{"formula": "MgHgZnSe3", "sg": "Imm2", "xc": "DFT-LDA", "hole conductivity effective mass (directional harmonic mean) [m0]": 0.206}
{"formula": "ordered Cd0.5Hg0.25Zn0.25Te", "sg": "Cm", "case": "strained +4.5% in shear between [001] and [010]", "xc": "r2SCAN meta-GGA", "hole conductivity effective mass (directional harmonic mean) [m0]": 0.164, "ΔE vs. the undeformed cell [meV atom⁻¹]": 3.821, "τ_shear [GPa]": 0.810}